Calculated properties

Ti5Nb in Amm2, orthorhombic, (010) facet, 4.9 Å slab by r²SCAN+D3(BJ)-ATM → calculated VBM–CBM gap 0.00 eV
Mo3WSe4S4 in Cm, monoclinic by rev-vdW-DF2 (remark: doubtful: it includes the strain energy of another functional's geometry) → formation energy from the elements -0.83 eV/atom
Cd2Hg2ZnS5 in I-4m2, tetragonal, (100) facet, 4.0 Å slab by DFT (r2SCAN) → specific surface energy 0.31 J/m^2
HfGaAl in P4/nmm, (001) surface, 7.0 Å film by DFT (r2SCAN) → mean nearest-neighbour (NN) spacing 2.732 Å, separation of the film's two opposite outermost atomic planes 4.521 Å, minimum atomic pair distance r_min 2.732 Å
alpha-Sr2VO4 in I4/mmm, Nb substituting for V, 1 in 5 by DFT-PBEsol → DOS near E_F (about ±0.4 eV) 0.253 states/eV per atom, spin polarisation of the electronic states near the Fermi level 74.86 %, total spin magnetic moment of the cell 4.26 μB, maximum atom-resolved spin moment 0.801 μB
3R-NbSe2 by MN15-L → DOS near E_F (about ±0.4 eV) 0.720 states/eV per atom
YB6 in Pm-3m, cubic, Ti dopant on an Y site, site fraction 1/8 by DFT (r2SCAN) (remark: doubtful: it includes the strain energy of another functional's geometry) → substitution energy E_sub 2.99 eV
β-AgGaO2, Ge dopant on a Ga site, site fraction 1/8 by DFT-PBEsol (remark: doubtful) → substitution energy E_sub 0.40 eV